Computed values

Compound; System; Method; Remark; Harmonic frequency [1/cm]; Harmonic band position after H → D exchange [1/cm]
otherwise hydrogen-terminated Si(110) surface; band of the umbrella of SiH3 bonded to Si (one mode per cell) at the reacting site after the step Si2H6(g) → Si2H5* + H* (at two bonded surface atoms (bare Ge and bare Ge)), 1.3 nm² cell; r²SCAN+rVV10; the product may have lower forms; 865; 638